Calculated properties

Within GAM, Ti₂Pd₅Cu (I4/mmm, No. 139) (in the Mn₂Pd₅Cu lattice) is found to have a density of states within about 0.2 eV of the Fermi level of 1.184 states/eV per atom, a spin polarisation near the Fermi level of 82.75 % and a largest spin moment on one atom of 0.519 μB.